Simulation summary

Compound & Space group & Case & Method & Remark & ΔE$_{sub}$ [eV] \\
\hline
ordered Sn$_{0.1875}$Si$_{0.3125}$Ge$_{0.5}$ & No. 156 & B-for-Si substitution (B$_{\mathrm{Si}}$) (site 1 of 5), sublattice concentration 1/15 & LDA & doubtful: it includes the strain energy of another functional's geometry & 1.12 \\
Cr$_3$Fe$_3$GeAs$_2$ & No. 157 & Mn-for-Fe substitution (Mn$_{\mathrm{Fe}}$), sublattice concentration 1/9 & HSE06 & doubtful: the cell isn't fully relaxed & 0.08 \\
O1-NiO$_2$ & - & Ge-for-Ni substitution (Ge$_{\mathrm{Ni}}$), sublattice concentration 1/9 & rev-vdW-DF2 & - & -2.40 \\
CrB-type ZrSi & - & Al-for-Si substitution (Al$_{\mathrm{Si}}$), sublattice concentration 1/12 & HSE06 & - & 0.65 \\
CaBi$_2$O$_4$ & No. 12 & Mg-for-Bi substitution (Mg$_{\mathrm{Bi}}$), sublattice concentration 1/8 & r2SCAN & - & -0.88 \\
Cd10SSe5Te4 & P1 & I substituting for Te (site 1 of 4), 1 in 8 & SevenNet-0 (machine-learned potential) & - & -0.31 \\
Ni$_3$Sn$_2$ & No. 12 & As-for-Sn substitution (As$_{\mathrm{Sn}}$) (6-fold site), sublattice concentration 1/12 & r2SCAN-L & doubtful: it includes the strain energy of another functional's geometry & 0.25 \\
chalcopyrite ZnGeP$_2$ & - & Bi-for-Ge substitution (Bi$_{\mathrm{Ge}}$), sublattice concentration 1/16 & vdW-DF-cx & doubtful: it includes the strain energy of another functional's geometry & 1.97 \\
VCo$_3$ & No. 221 & Au-for-Co substitution (Au$_{\mathrm{Co}}$), sublattice concentration 1/24 & r2SCAN+rVV10 & - & 0.95 \\
Ba$_2$Pt$_6$GeAs & No. 166 & Pb-for-As substitution (Pb$_{\mathrm{As}}$), sublattice concentration 1/4 & r2SCAN-L & doubtful: it includes the strain energy of another functional's geometry & 1.98 \\
ordered PtS$_{0.75}$Te$_{1.25}$ & No. 156 & Br-for-Te substitution (Br$_{\mathrm{Te}}$) (site 2 of 5), sublattice concentration 1/20 & optB88-vdW & doubtful: it includes the strain energy of another functional's geometry & 0.07 \\
PbCd$_3$Se$_2$Te$_2$ & No. 8 & Sb-for-Se substitution (Sb$_{\mathrm{Se}}$) (4-fold site), sublattice concentration 1/8 & LDA & doubtful: it includes the strain energy of another functional's geometry & 1.64 \\
Sc5CSe4 & I4/m & I substituting for Se, 1 in 12 & PET-OMAD-S (machine-learned potential) & - & 2.24 \\
Hg$_3$Zn$_5$S$_5$Se$_3$ & No. 156 & I-for-Se substitution (I$_{\mathrm{Se}}$) (next to 4 Hg), sublattice concentration 1/9 & PET-OMat-S (machine-learned potential) & - & 0.18 \\
Ba$_2$Bi & No. 139 & Pb-for-Bi substitution (Pb$_{\mathrm{Bi}}$), sublattice concentration 1/10 & PBEsol & - & 0.93 \\
MoNi$_5$ & No. 189 & W-for-Mo substitution (W$_{\mathrm{Mo}}$), sublattice concentration 1/6 & r2SCAN & - & -0.10 \\
YRh2Pt & C2/m & Co substituting for Pt (site 1 of 2), 1 in 9 & SevenNet-0 (machine-learned potential) & - & 1.02 \\
Mg$_2$Zn$_3$SSe$_4$ & No. 44 & Be-for-Mg substitution (Be$_{\mathrm{Mg}}$) (next to 4 Se), sublattice concentration 1/10 & PBEsol & - & 0.95 \\
InBiTe$_2$ & No. 160 & Cd-for-In substitution (Cd$_{\mathrm{In}}$), sublattice concentration 1/7 & rMS-RPBEl & doubtful: it includes the strain energy of another functional's geometry & 0.43 \\
GeCu$_2$O$_4$ & No. 15 & Ti-for-Ge substitution (Ti$_{\mathrm{Ge}}$), sublattice concentration 1/4 & HSE06 & - & -4.30 \\
WMn$_2$Si & No. 123 & Ga-for-Si substitution (Ga$_{\mathrm{Si}}$), sublattice concentration 1/8 & SCAN+rVV10 & doubtful: it includes the strain energy of another functional's geometry & 0.96 \\
C15 LaPt$_2$ & No. 227 & Au-for-Pt substitution (Au$_{\mathrm{Pt}}$), sublattice concentration 1/16 & r2SCAN & - & 0.95 \\
Sc6SbAs3S2 & P-1 & Ga substituting for Sc (next to 3 As, 2 S and 1 Sb), 1 in 18 & r2SCAN & - & 3.19 \\
hexagonal YSi$_2$ & - & Ti-for-Si substitution (Ti$_{\mathrm{Si}}$), sublattice concentration 1/24 & HSE06 & doubtful: it includes the strain energy of another functional's geometry & 0.00 \\